{"formula": "CsOsF6", "sg": "R-3", "case": "uniaxial [1-100] strain of +3%", "xc": "GAM", "energy relative to the unstrained structure [meV atom⁻¹]": 1.400, "uniaxial stress σ (positive in tension) [GPa]": 0.585}
{"formula": "alpha-B", "xc": "r²SCAN0", "computed electronic band gap [eV]": 2.78, "experimental value": "B (phase not stated): band gap 1.5 eV (0 K)"}
{"formula": "Zn3In2O6", "sg": "R3m", "case": "under biaxial strain of +3% in the (0001) plane", "xc": "DFT-PBEsol", "computed electronic band gap [eV]": 0.56, "experimental value": "unstrained Zn3In2O6 (lamellar, wurtzite-type ZnO slabs interspersed with InO3 lamella, R-3m): band gap 2.6 eV"}
{"formula": "BaGaAlSe4", "sg": "P4/nbm", "xc": "MS0", "enthalpy of formation [eV atom⁻¹]": -1.32}
{"formula": "Zr3Zn2Sn", "sg": "P4/mmm", "xc": "DFT-HSE06", "computed electronic band gap [eV]": 0.00}
{"formula": "NiRh2", "sg": "I4/mmm", "xc": "DFT-HSE06", "minimum optical phonon frequency ω_min at the Γ point (imaginary modes negative) [cm-1]": 150.7}
{"formula": "2H-CuAlO2", "sg": "P63/mmc", "case": "+0.8% biaxial strain in the (10-10) plane", "xc": "HSEsol", "computed electronic band gap [eV]": 3.50}
{"formula": "CuAl3As2Se2", "sg": "P-4m2", "xc": "DFT-HSE06", "m_e* [m0]": 0.23}
{"formula": "ordered ZnSn0.5Si0.5As2", "sg": "I-4", "xc": "r²SCAN-L", "atomic volume [A^3/atom]": 23.5}
{"formula": "NaBaAgVSe4", "sg": "I-4", "xc": "PBEsol+SOC", "electronic DOS in a window of about ±0.2 eV centered on the Fermi energy [states/eV per atom]": 0.454, "maximum spin magnetic moment on a single atom [μ_B]": 1.074, "maximum magnitude of the site-projected orbital moment [μ_B]": 0.017}
{"formula": "ordered In0.25Al0.75P0.25Sb0.75", "sg": "R3m", "xc": "CAM-B3LYP+SOC", "computed lowest direct band-gap energy E_dir [eV]": 3.646}
{"formula": "AsNO", "sg": "P32", "xc": "PET-OMat-S+D3(BJ) (machine-learned potential)", "atomic volume [A^3/atom]": 13.1}
{"formula": "Eu2BiSb2", "sg": "Immm", "xc": "DFT-r2SCAN", "remark": "without LO-TO splitting", "highest optical phonon frequency at Γ [cm-1]": 127}
{"formula": "Sn2HgO2Cl2", "sg": "C2/m", "xc": "DFT (LDA)", "remark": "doubtful: it includes the strain energy of another functional's geometry", "enthalpy of formation [eV atom⁻¹]": -1.19}
{"formula": "LiZnP", "sg": "P6_3mc", "xc": "DFT-PBEsol", "elastic Debye temperature θ_D [K]": 472.2}
{"formula": "N", "sg": "P63/mmc", "case": "at 1 GPa", "xc": "HSE06+D3", "remark": "doubtful: two programs disagree under rVV10", "atomic volume [A^3/atom]": 18.6}
{"formula": "Hg2AsI2", "sg": "P-1", "xc": "DFT (LDA)", "atomic volume [A^3/atom]": 31.2}
{"formula": "TiSnO4", "sg": "I-4m2", "xc": "rigid-ion Morse (force field)", "atomic volume [A^3/atom]": 12.3}
{"formula": "ordered Hf1.5Zr0.5MoN3", "sg": "P-6m2", "xc": "rVV10", "enthalpy of formation [eV atom⁻¹]": -1.16}
{"formula": "ScSbSe3", "sg": "P21/m", "xc": "DFT-PBEsol", "hole conductivity effective mass (directional harmonic mean) [m0]": 0.431, "Voigt–Reuss–Hill shear modulus [GPa]": 14.39, "VRH-averaged elastic modulus E [GPa]": 36.79, "Poisson's ratio (Voigt–Reuss–Hill average)": 0.278, "polycrystalline P-wave velocity [km/s]": 3.040}
{"formula": "kesterite Cu2ZnSnSe4", "xc": "DFT (LDA)", "minimum optical phonon frequency ω_min at the Γ point (imaginary modes negative) [cm-1]": 61.62}
{"formula": "ordered Sc0.5In0.5N", "sg": "I4_1/amd", "case": "under biaxial strain of -0.75% in the (001) plane", "xc": "MN15", "computed electronic band gap [eV]": 3.88}
{"formula": "wurtzite InP", "sg": "P63mc", "case": "-4.5% biaxial strain in the (10-10) plane, other dimensions held", "xc": "optB88-vdW", "energy relative to the unstrained structure [meV atom⁻¹]": 52.50, "average of the two in-plane principal stresses (tension taken as positive) [GPa]": -7.618}
{"formula": "Lu10PN", "sg": "P2/m", "xc": "DFT-HSE06", "enthalpy of formation [eV atom⁻¹]": -0.50}